First-principles data

the metathesis reaction CrO₂Cl₂ + AlH₃ → CrH(O)₂Cl + AlH₂Cl in the gas phase was studied in transition-state theory with Eckart tunneling on PW6B95-D3(BJ)//ωB97X-D3(BJ) (remark: not checked against measurements; overstated, as the saddle lies below the reactants; the pair may be trapped as a complex), where its log10 k at 100 °C (high-pressure limit, k in cm³ molecule⁻¹ s⁻¹) equals -10.7, its log10 k at 200 °C (high-pressure limit, k in cm³ molecule⁻¹ s⁻¹) equals -11.2, its log10 k at 300 °C (high-pressure limit, k in cm³ molecule⁻¹ s⁻¹) equals -11.4 and its log10 k at 400 °C (high-pressure limit, k in cm³ molecule⁻¹ s⁻¹) equals -11.6.

the metathesis reaction IrF₆ + Al(CH₃)₃ → Ir(CH₃)F₅ + Al(CH₃)₂F in the gas phase was studied in transition-state theory with Eckart tunneling on PBE0-D3(BJ)//ωB97X-D3(BJ) (remark: not checked against measurements; in ωB97M-V at 300 °C it's limited by collisions, so only an upper bound; overstated, as the saddle lies below the reactants; the pair may be trapped as a complex; strong spin-orbit coupling is left out), where its log10 k at 100 °C (high-pressure limit, k in cm³ molecule⁻¹ s⁻¹) equals -9.5, its log10 k at 200 °C (high-pressure limit, k in cm³ molecule⁻¹ s⁻¹) equals -9.5, its log10 k at 300 °C (high-pressure limit, k in cm³ molecule⁻¹ s⁻¹) equals -9.4 and its log10 k at 400 °C (high-pressure limit, k in cm³ molecule⁻¹ s⁻¹) equals -9.4.

the gas-phase ligand exchange Rh(acac)(cod) + BH3 → RhH(cod) + BH2OC(CH3)(CHC(CH3)(O)) (acac: acetylacetonate, cod: 1,5-cyclooctadiene) was studied in transition-state theory with Eckart tunneling on r2SCAN-D4//ωB97X-D3(BJ) (remark: not checked against measurements; a lower saddle may exist; overstated, as the saddle lies below the reactants), where its log10 k at 100 °C (high-pressure limit, k in cm³ molecule⁻¹ s⁻¹) equals -13.7, its log10 k at 200 °C (high-pressure limit, k in cm³ molecule⁻¹ s⁻¹) equals -13.7, its log10 k at 300 °C (high-pressure limit, k in cm³ molecule⁻¹ s⁻¹) equals -13.6 and its log10 k at 400 °C (high-pressure limit, k in cm³ molecule⁻¹ s⁻¹) equals -13.6.

Within transition-state theory with Eckart tunneling on PW6B95-D3(BJ)//ωB97X-D3(BJ), the gas-phase abstraction Ni(dmap)2 + H → Ni(CH3N(CH2)CH2CH(CH3)O)(dmap) + H2 (dmap: 1-dimethylamino-2-propoxide) (remark: not checked against measurements; spin-contaminated) is found to have a log10 k at 100 °C (high-pressure limit, k in cm³ molecule⁻¹ s⁻¹) of -13.2, a log10 k at 200 °C (high-pressure limit, k in cm³ molecule⁻¹ s⁻¹) of -12.7, a log10 k at 300 °C (high-pressure limit, k in cm³ molecule⁻¹ s⁻¹) of -12.3 and a log10 k at 400 °C (high-pressure limit, k in cm³ molecule⁻¹ s⁻¹) of -12.0.

Within transition-state theory with Eckart tunneling on PW6B95-D3(BJ)//ωB97X-D3(BJ), the gas-phase reaction between Hf(CH₃O)₄ and atomic H yielding Hf(CH₃O)₃(HCHO) and H₂ by abstraction (remark: not checked against measurements) is found to have a log10 k at 100 °C (high-pressure limit, k in cm³ molecule⁻¹ s⁻¹) of -11.2, a log10 k at 200 °C (high-pressure limit, k in cm³ molecule⁻¹ s⁻¹) of -10.8, a log10 k at 300 °C (high-pressure limit, k in cm³ molecule⁻¹ s⁻¹) of -10.6 and a log10 k at 400 °C (high-pressure limit, k in cm³ molecule⁻¹ s⁻¹) of -10.4.

Within transition-state theory with Eckart tunneling on PW6B95-D3(BJ)//ωB97X-D3(BJ), the gas-phase silylation Ta((CH3)3CN)(N(CH3)2)3 + Si2H6 → Ta((CH3)3CN)(N(CH3)2)2(SiH3) + SiH3N(CH3)2 (remark: not checked against measurements) is found to have a log10 k at 100 °C (high-pressure limit, k in cm³ molecule⁻¹ s⁻¹) of -22.4, a log10 k at 200 °C (high-pressure limit, k in cm³ molecule⁻¹ s⁻¹) of -21.1, a log10 k at 300 °C (high-pressure limit, k in cm³ molecule⁻¹ s⁻¹) of -20.2 and a log10 k at 400 °C (high-pressure limit, k in cm³ molecule⁻¹ s⁻¹) of -19.5.

Within transition-state theory with Eckart tunneling on PW6B95-D3(BJ)//ωB97X-D3(BJ), the metathesis reaction MoBr₄ + SiH₂Cl₂ → MoBr₃Cl + SiH₂BrCl in the gas phase (remark: not checked against measurements) is found to have a log10 k at 100 °C (high-pressure limit, k in cm³ molecule⁻¹ s⁻¹) of -25.2, a log10 k at 200 °C (high-pressure limit, k in cm³ molecule⁻¹ s⁻¹) of -22.9, a log10 k at 300 °C (high-pressure limit, k in cm³ molecule⁻¹ s⁻¹) of -21.4 and a log10 k at 400 °C (high-pressure limit, k in cm³ molecule⁻¹ s⁻¹) of -20.3.

Within transition-state theory with Eckart tunneling on PW6B95-D3(BJ)//ωB97X-D3(BJ), the gas-phase ligand exchange SiBr4 + SiH3N(CH3)2 → SiBr3N(CH3)2 + SiH3Br (remark: not checked against measurements; part of the path wasn't followed, so the barrier may be higher) is found to have a log10 k at 100 °C (high-pressure limit, k in cm³ molecule⁻¹ s⁻¹) of -25.9, a log10 k at 200 °C (high-pressure limit, k in cm³ molecule⁻¹ s⁻¹) of -23.8, a log10 k at 300 °C (high-pressure limit, k in cm³ molecule⁻¹ s⁻¹) of -22.4 and a log10 k at 400 °C (high-pressure limit, k in cm³ molecule⁻¹ s⁻¹) of -21.4.

the silylation channel of the gas-phase SiCl(CH₃)₃ + Si₂H₆ reaction leading to CH₃Si(CH₃)₂SiH₃ + SiH₃Cl was studied in transition-state theory with Eckart tunneling on ωB97M-V//ωB97X-D3(BJ) (remark: not checked against measurements), where its log10 k at 100 °C (high-pressure limit, k in cm³ molecule⁻¹ s⁻¹) equals -51.9, its log10 k at 200 °C (high-pressure limit, k in cm³ molecule⁻¹ s⁻¹) equals -44.1, its log10 k at 300 °C (high-pressure limit, k in cm³ molecule⁻¹ s⁻¹) equals -38.9 and its log10 k at 400 °C (high-pressure limit, k in cm³ molecule⁻¹ s⁻¹) equals -35.3.

the silylation channel of the gas-phase Ir(CH₂CHCH₂)(CO)₃ + SiH₄ reaction leading to Ir(SiH₃)(CO)₃ + CH₃CHCH₂ was studied in transition-state theory with Eckart tunneling on PBE0-D3(BJ)//ωB97X-D3(BJ) (remark: not checked against measurements; part of the path wasn't followed, so the barrier may be higher; one step's saddle wasn't found in DFT), where its log10 k at 100 °C (high-pressure limit, k in cm³ molecule⁻¹ s⁻¹) equals -20.5, its log10 k at 200 °C (high-pressure limit, k in cm³ molecule⁻¹ s⁻¹) equals -18.9, its log10 k at 300 °C (high-pressure limit, k in cm³ molecule⁻¹ s⁻¹) equals -17.8 and its log10 k at 400 °C (high-pressure limit, k in cm³ molecule⁻¹ s⁻¹) equals -17.0.

the gas-phase reaction Hf(CH3CH(CH3)O)4 + SiH3OH → Hf(CH3CH(CH3)O)3(OSiH3) + CH3CH(CH3)OH (second reactant: a molecular model of a lone silanol, in its smallest model; surface modeled: silica) was studied in transition-state theory with Eckart tunneling on r2SCAN-D4//ωB97X-D3(BJ) (remark: not checked against measurements; overstated, as the saddle lies below the reactants), where its log10 k at 100 °C (high-pressure limit, k in cm³ molecule⁻¹ s⁻¹) equals -11.2, its log10 k at 200 °C (high-pressure limit, k in cm³ molecule⁻¹ s⁻¹) equals -12.4, its log10 k at 300 °C (high-pressure limit, k in cm³ molecule⁻¹ s⁻¹) equals -13.2 and its log10 k at 400 °C (high-pressure limit, k in cm³ molecule⁻¹ s⁻¹) equals -13.7.

the gas-phase ligand exchange Al(CH3CH(CH3)O)(CH3)2 + Si2H6 → AlH(CH3CH(CH3)O)(CH3) + CH3SiH2SiH3 was studied in transition-state theory with Eckart tunneling on ωB97M-V//ωB97X-D3(BJ) (remark: not checked against measurements), where its log10 k at 100 °C (high-pressure limit, k in cm³ molecule⁻¹ s⁻¹) equals -30.8, its log10 k at 200 °C (high-pressure limit, k in cm³ molecule⁻¹ s⁻¹) equals -27.7, its log10 k at 300 °C (high-pressure limit, k in cm³ molecule⁻¹ s⁻¹) equals -25.7 and its log10 k at 400 °C (high-pressure limit, k in cm³ molecule⁻¹ s⁻¹) equals -24.2.

the gas-phase ligand exchange RhCl(CO)2 + SiH2I2 → RhI(CO)2 + SiH2ClI was studied in transition-state theory with Eckart tunneling on PW6B95-D3(BJ)//ωB97X-D3(BJ) (remark: not checked against measurements; overstated, as the saddle lies below the reactants), where its log10 k at 100 °C (high-pressure limit, k in cm³ molecule⁻¹ s⁻¹) equals -9.7, its log10 k at 200 °C (high-pressure limit, k in cm³ molecule⁻¹ s⁻¹) equals -9.8, its log10 k at 300 °C (high-pressure limit, k in cm³ molecule⁻¹ s⁻¹) equals -10.4 and its log10 k at 400 °C (high-pressure limit, k in cm³ molecule⁻¹ s⁻¹) equals -11.2.

Within transition-state theory with Eckart tunneling on r2SCAN-D4//ωB97X-D3(BJ), the gas-phase reaction Si(CH3)3(OCH3) + cyclo[NHSiH2NHSiH2] → Si(CH3)3(NHSiH2NHSiH2OCH3) (second reactant: a molecular model of a silazane ring of two Si; surface modeled: silicon nitride) (remark: not checked against measurements; a structure keeps a stray imaginary mode) is found to have a log10 k at 100 °C (high-pressure limit, k in cm³ molecule⁻¹ s⁻¹) of -24.1, a log10 k at 200 °C (high-pressure limit, k in cm³ molecule⁻¹ s⁻¹) of -22.6, a log10 k at 300 °C (high-pressure limit, k in cm³ molecule⁻¹ s⁻¹) of -21.6 and a log10 k at 400 °C (high-pressure limit, k in cm³ molecule⁻¹ s⁻¹) of -20.9.

Within transition-state theory with Eckart tunneling on PW6B95-D3(BJ)//ωB97X-D3(BJ), the gas-phase abstraction reaction of HfF₄ with CH₃ to give HfF₃ and CH₃F (remark: not checked against measurements; strong spin-orbit coupling is left out) is found to have a log10 k at 100 °C (high-pressure limit, k in cm³ molecule⁻¹ s⁻¹) of -38.6, a log10 k at 200 °C (high-pressure limit, k in cm³ molecule⁻¹ s⁻¹) of -33.0, a log10 k at 300 °C (high-pressure limit, k in cm³ molecule⁻¹ s⁻¹) of -29.3 and a log10 k at 400 °C (high-pressure limit, k in cm³ molecule⁻¹ s⁻¹) of -26.6.

the gas-phase reaction HfCpCl3 + cyclo[NHSiH2NHSiH2] → Hf(cyclo[NSiH2NHSiH2])Cl3 + CpH (second reactant: a molecular model of a silazane ring of two Si; surface modeled: silicon nitride) was studied in transition-state theory with Eckart tunneling on PW6B95-D3(BJ)//ωB97X-D3(BJ) (remark: not checked against measurements; a structure keeps a stray imaginary mode), where its log10 k at 100 °C (high-pressure limit, k in cm³ molecule⁻¹ s⁻¹) equals -31.4, its log10 k at 200 °C (high-pressure limit, k in cm³ molecule⁻¹ s⁻¹) equals -28.2, its log10 k at 300 °C (high-pressure limit, k in cm³ molecule⁻¹ s⁻¹) equals -26.0 and its log10 k at 400 °C (high-pressure limit, k in cm³ molecule⁻¹ s⁻¹) equals -24.5.

Within transition-state theory with Eckart tunneling on PBE0-D3(BJ)//ωB97X-D3(BJ), the gas-phase oxidative addition Ir(C2H4)Cp + NH3 → IrH(C2H4)(NH2)Cp (remark: the same calculation in ωB97M-V missed its lab check on rates; overstated, as the saddle lies below the reactants; may be far slower at low pressure) is found to have a log10 k at 100 °C (high-pressure limit, k in cm³ molecule⁻¹ s⁻¹) of -12.9, a log10 k at 200 °C (high-pressure limit, k in cm³ molecule⁻¹ s⁻¹) of -13.0, a log10 k at 300 °C (high-pressure limit, k in cm³ molecule⁻¹ s⁻¹) of -13.0 and a log10 k at 400 °C (high-pressure limit, k in cm³ molecule⁻¹ s⁻¹) of -13.0.

Within transition-state theory with Eckart tunneling on PW6B95-D3(BJ)//ωB97X-D3(BJ), the gas-phase protolysis Ir(MeCp)(cod) + HCl → Ir(cod)Cl + MeCpH (MeCpH: 1-methylcyclopentadiene, cod: 1,5-cyclooctadiene) (remark: the same calculation in ωB97M-V missed its lab check on rates) is found to have a log10 k at 100 °C (high-pressure limit, k in cm³ molecule⁻¹ s⁻¹) of -26.9, a log10 k at 200 °C (high-pressure limit, k in cm³ molecule⁻¹ s⁻¹) of -24.1, a log10 k at 300 °C (high-pressure limit, k in cm³ molecule⁻¹ s⁻¹) of -22.2 and a log10 k at 400 °C (high-pressure limit, k in cm³ molecule⁻¹ s⁻¹) of -20.9.

the gas-phase reaction H2O + SiF(OSiH3)3 → HF + Si(OH)(OSiH3)3 (second reactant: a molecular model of a fluoride; surface modeled: silica) was studied in transition-state theory with Eckart tunneling on r2SCAN-D4//ωB97X-D3(BJ) (remark: not checked against measurements), where its log10 k at 100 °C (high-pressure limit, k in cm³ molecule⁻¹ s⁻¹) equals -28.2, its log10 k at 200 °C (high-pressure limit, k in cm³ molecule⁻¹ s⁻¹) equals -25.2, its log10 k at 300 °C (high-pressure limit, k in cm³ molecule⁻¹ s⁻¹) equals -23.2 and its log10 k at 400 °C (high-pressure limit, k in cm³ molecule⁻¹ s⁻¹) equals -21.8.

Within transition-state theory with Eckart tunneling on CCSD(T)//ωB97X-D3(BJ), the gas-phase abstraction reaction of ZrF₄ with SiH₃ to give ZrF₃ and SiH₃F (remark: not checked against measurements; its basis overbinds saddles with such heavy atoms, so the barrier is probably too low) is found to have a log10 k at 100 °C (high-pressure limit, k in cm³ molecule⁻¹ s⁻¹) of -19.2, a log10 k at 200 °C (high-pressure limit, k in cm³ molecule⁻¹ s⁻¹) of -17.8, a log10 k at 300 °C (high-pressure limit, k in cm³ molecule⁻¹ s⁻¹) of -16.8 and a log10 k at 400 °C (high-pressure limit, k in cm³ molecule⁻¹ s⁻¹) of -16.2.

the gas-phase reaction HfCl4 + Si(NH2)4 → Hf(NHSi(NH2)3)Cl3 + HCl (second reactant: a molecular model of an amino group; surface modeled: silicon nitride) was studied in transition-state theory with Eckart tunneling on ωB97M-V//ωB97X-D3(BJ) (remark: not checked against measurements; the pair has a much lower bound form, so the molecule may stay on the site instead; another of the model's groups binds in the highest saddle, which may lie too low; overstated, as the saddle lies below the reactants; the pair may be trapped as a complex), where its log10 k at 100 °C (high-pressure limit, k in cm³ molecule⁻¹ s⁻¹) equals -13.0, its log10 k at 200 °C (high-pressure limit, k in cm³ molecule⁻¹ s⁻¹) equals -13.4, its log10 k at 300 °C (high-pressure limit, k in cm³ molecule⁻¹ s⁻¹) equals -13.7 and its log10 k at 400 °C (high-pressure limit, k in cm³ molecule⁻¹ s⁻¹) equals -13.9.

the gas-phase ligand exchange Mo(CH2CHCH2)Cp(CO)2 + BH3 → MoHCp(CO)2 + BH2CH2CHCH2 was studied in transition-state theory with Eckart tunneling on r2SCAN-D4//ωB97X-D3(BJ) (remark: not checked against measurements), where its log10 k at 100 °C (high-pressure limit, k in cm³ molecule⁻¹ s⁻¹) equals -24.3, its log10 k at 200 °C (high-pressure limit, k in cm³ molecule⁻¹ s⁻¹) equals -20.5, its log10 k at 300 °C (high-pressure limit, k in cm³ molecule⁻¹ s⁻¹) equals -18.1 and its log10 k at 400 °C (high-pressure limit, k in cm³ molecule⁻¹ s⁻¹) equals -16.9.

Within transition-state theory with Eckart tunneling on r2SCAN-D4//ωB97X-D3(BJ), the oxidative addition Ru(CO)₃(g) + H₂(g) → RuH₂(CO)₃(g) (remark: the same calculation in ωB97M-V missed its lab check on rates; in ωB97M-V at 300 °C it's limited by collisions, so only an upper bound; overstated, as the saddle lies below the reactants; may be far slower at low pressure) is found to have a log10 k at 100 °C (high-pressure limit, k in cm³ molecule⁻¹ s⁻¹) of -8.8, a log10 k at 200 °C (high-pressure limit, k in cm³ molecule⁻¹ s⁻¹) of -8.8, a log10 k at 300 °C (high-pressure limit, k in cm³ molecule⁻¹ s⁻¹) of -8.7 and a log10 k at 400 °C (high-pressure limit, k in cm³ molecule⁻¹ s⁻¹) of -8.7.

Within transition-state theory with Eckart tunneling on PW6B95-D3(BJ)//ωB97X-D3(BJ), the silylation channel of the gas-phase ScBr₃ + Si₂H₆ reaction leading to Sc(SiH₃)Br₂ + SiH₃Br (remark: not checked against measurements) is found to have a log10 k at 100 °C (high-pressure limit, k in cm³ molecule⁻¹ s⁻¹) of -27.7, a log10 k at 200 °C (high-pressure limit, k in cm³ molecule⁻¹ s⁻¹) of -24.2, a log10 k at 300 °C (high-pressure limit, k in cm³ molecule⁻¹ s⁻¹) of -22.3 and a log10 k at 400 °C (high-pressure limit, k in cm³ molecule⁻¹ s⁻¹) of -21.1.

Within transition-state theory with Eckart tunneling on PW6B95-D3(BJ)//ωB97X-D3(BJ), the gas-phase oxidative addition Ir(Me-amd)(CO)2 + H2 → IrH2(Me-amd)(CO)2 (Me-amd: N,N'-dimethylacetamidinate) (remark: the same calculation in ωB97M-V missed its lab check on rates; may be far slower at low pressure) is found to have a log10 k at 100 °C (high-pressure limit, k in cm³ molecule⁻¹ s⁻¹) of -24.5, a log10 k at 200 °C (high-pressure limit, k in cm³ molecule⁻¹ s⁻¹) of -21.8, a log10 k at 300 °C (high-pressure limit, k in cm³ molecule⁻¹ s⁻¹) of -20.1 and a log10 k at 400 °C (high-pressure limit, k in cm³ molecule⁻¹ s⁻¹) of -18.9.

Within transition-state theory with Eckart tunneling on r2SCAN-D4//ωB97X-D3(BJ), the gas-phase reaction Hf(CH3O)3Cp + cyclo[OSiH2OSiH2OSiH2] → Hf(OSiH2OSiH2OSiH2OCH3)(CH3O)2Cp (second reactant: a molecular model of a siloxane ring of three Si; surface modeled: silica) (remark: not checked against measurements; overstated, as the saddle lies below the reactants) is found to have a log10 k at 100 °C (high-pressure limit, k in cm³ molecule⁻¹ s⁻¹) of -13.4, a log10 k at 200 °C (high-pressure limit, k in cm³ molecule⁻¹ s⁻¹) of -14.1, a log10 k at 300 °C (high-pressure limit, k in cm³ molecule⁻¹ s⁻¹) of -14.6 and a log10 k at 400 °C (high-pressure limit, k in cm³ molecule⁻¹ s⁻¹) of -14.8.

the gas-phase addition reaction Rh[MeC(NMe)2](CO)₂ + HCl → RhH[MeC(NMe)2]Cl(CO)₂ (Me-amd: N,N'-dimethylacetamidinate) was studied in transition-state theory with Eckart tunneling on r2SCAN-D4//ωB97X-D3(BJ) (remark: the same calculation in ωB97M-V missed its lab check on rates; may be far slower at low pressure), where its log10 k at 100 °C (high-pressure limit, k in cm³ molecule⁻¹ s⁻¹) equals -19.7, its log10 k at 200 °C (high-pressure limit, k in cm³ molecule⁻¹ s⁻¹) equals -18.4, its log10 k at 300 °C (high-pressure limit, k in cm³ molecule⁻¹ s⁻¹) equals -17.6 and its log10 k at 400 °C (high-pressure limit, k in cm³ molecule⁻¹ s⁻¹) equals -16.9.

Within transition-state theory with Eckart tunneling on CCSD(T)//ωB97X-D3(BJ), the gas-phase silylation NbCl5 + SiHCl3 → Nb(SiCl3)Cl4 + HCl (remark: not checked against measurements; its basis overbinds saddles with such heavy atoms, so the barrier is probably too low) is found to have a log10 k at 100 °C (high-pressure limit, k in cm³ molecule⁻¹ s⁻¹) of -34.2, a log10 k at 200 °C (high-pressure limit, k in cm³ molecule⁻¹ s⁻¹) of -30.1, a log10 k at 300 °C (high-pressure limit, k in cm³ molecule⁻¹ s⁻¹) of -27.5 and a log10 k at 400 °C (high-pressure limit, k in cm³ molecule⁻¹ s⁻¹) of -25.6.

Within transition-state theory with Eckart tunneling on PW6B95-D3(BJ)//ωB97X-D3(BJ), the gas-phase abstraction Ru(chd)(CO)3 + OH → Ru(cyclo[CH2CHCHCHCHCH])(CO)3 + H2O (chd: 1,3-cyclohexadiene) (remark: not checked against measurements; overstated, as the saddle lies below the reactants) is found to have a log10 k at 100 °C (high-pressure limit, k in cm³ molecule⁻¹ s⁻¹) of -10.8, a log10 k at 200 °C (high-pressure limit, k in cm³ molecule⁻¹ s⁻¹) of -11.2, a log10 k at 300 °C (high-pressure limit, k in cm³ molecule⁻¹ s⁻¹) of -11.4 and a log10 k at 400 °C (high-pressure limit, k in cm³ molecule⁻¹ s⁻¹) of -11.5.

the gas-phase reaction Hf(CH3)2Cp2 + SiF(OH)(OSiH3)2 → Hf(OSiF(OSiH3)2)(CH3)Cp2 + CH4 (second reactant: a molecular model of a silanol beside a fluoride; surface modeled: silica) was studied in transition-state theory with Eckart tunneling on r2SCAN-D4//ωB97X-D3(BJ) (remark: not checked against measurements; overstated, as the saddle lies below the reactants), where its log10 k at 100 °C (high-pressure limit, k in cm³ molecule⁻¹ s⁻¹) equals -18.8, its log10 k at 200 °C (high-pressure limit, k in cm³ molecule⁻¹ s⁻¹) equals -18.7, its log10 k at 300 °C (high-pressure limit, k in cm³ molecule⁻¹ s⁻¹) equals -18.6 and its log10 k at 400 °C (high-pressure limit, k in cm³ molecule⁻¹ s⁻¹) equals -18.6.

the gas-phase ligand exchange SiH(N(CH3)2)3 + AlH3 → SiH2(N(CH3)2)2 + AlH2(N(CH3)2) was studied in transition-state theory with Eckart tunneling on r2SCAN-D4//ωB97X-D3(BJ) (remark: not checked against measurements; overstated, as the saddle lies below the reactants), where its log10 k at 100 °C (high-pressure limit, k in cm³ molecule⁻¹ s⁻¹) equals -9.4, its log10 k at 200 °C (high-pressure limit, k in cm³ molecule⁻¹ s⁻¹) equals -9.4, its log10 k at 300 °C (high-pressure limit, k in cm³ molecule⁻¹ s⁻¹) equals -9.8 and its log10 k at 400 °C (high-pressure limit, k in cm³ molecule⁻¹ s⁻¹) equals -10.4.

the silylation channel of the gas-phase SiH₂Cl₂ + SiH₄ reaction leading to SiH₃SiH₂Cl + HCl was studied in transition-state theory with Eckart tunneling on PW6B95-D3(BJ)//ωB97X-D3(BJ) (remark: not checked against measurements), where its log10 k at 100 °C (high-pressure limit, k in cm³ molecule⁻¹ s⁻¹) equals -43.9, its log10 k at 200 °C (high-pressure limit, k in cm³ molecule⁻¹ s⁻¹) equals -37.3, its log10 k at 300 °C (high-pressure limit, k in cm³ molecule⁻¹ s⁻¹) equals -32.9 and its log10 k at 400 °C (high-pressure limit, k in cm³ molecule⁻¹ s⁻¹) equals -29.8.